parallel-plate capacitor of wurtzite-type Al0.67Sc0.33N(0001) with both Mo(110) plates grounded, 8 cation planes thick, ordered alloy with zigzag chains of the rarer cation, bcc Mo strained to fit the film, abrupt single-domain model, with 1/3 N removed and 1/3 O added for each outermost cation at its top interface, at the bottom electrode; r²SCAN+rVV10 (remark: this method missed its lab check; includes any change in the interface's bonding); switching-induced shift of the electron injection barrier (P away from minus toward the electrode): -0.42 eV; effective interfacial screening length: -0.017 angstrom
aqueous Ge(OGeH3)(OH)2-OGeH3 + OH⁻ reaction (Ge–O cleavage, GeO2 cluster model), 3 additional explicit water molecules, 1 M etchant, associative mechanism; r²SCAN-D4/SMD//B3LYP-D4 (remark: this method missed its lab check); relative Gibbs energy of the pre-reactive complex (25 °C, separated reactants as zero): -12.0 kJ mol⁻¹; G_rel of the Ge–O bond-forming, H-transfer transition state TS1 (25 °C, zero at separated reactants): 20.3 kJ mol⁻¹; free energy of the adduct intermediate relative to the isolated reactants at 25 °C: -14.9 kJ mol⁻¹; relative free energy of TS2 at 25 °C (Ge-O cleavage, separated reactants taken as zero): 17.4 kJ mol⁻¹; free energy of the product complex with respect to the isolated reactants at 25 °C: -6.0 kJ mol⁻¹
sapphire (aluminum(III) oxide), substitutional N on the O site, spin magnetic moments of 1 and 0 μB in charge states +2 and +1, respectively; r2SCAN (remark: the spin is unsure; from an extrapolated curve; such barriers missed their lab check, and real ones can be far lower); classical barrier to hole trapping by the defect in charge state +1, from configuration-coordinate curves: 0.24 eV; Marcus barrier height for hole trapping at the defect with charge +1: 0.25 eV
reaction of SiH(SiH3)(OH)-SiH3 with H2O2/NH3 in water (Si-Si bond oxidation, silicon cluster model), 3 additional explicit water molecules, 1 M preassociated etchant, stepwise oxidation; ωB97M-V/SMD//B3LYP-D4 (remark: this method missed its lab check); relative Gibbs energy of the pre-reactive complex (25 °C, separated reactants as zero): 21.8 kJ mol⁻¹; G_rel of the Si–O bond-forming, H-transfer transition state TS1 (25 °C, zero at separated reactants): 38.1 kJ mol⁻¹; free energy of the adduct intermediate relative to the isolated reactants at 25 °C: 26.2 kJ mol⁻¹; ΔG‡ of TS2 for Si–O formation with Si–Si cleavage, O–O cleavage and H transfer at 25 °C, measured from the separated reactants: 48.5 kJ mol⁻¹; free energy of the product complex with respect to the isolated reactants at 25 °C: -506.7 kJ mol⁻¹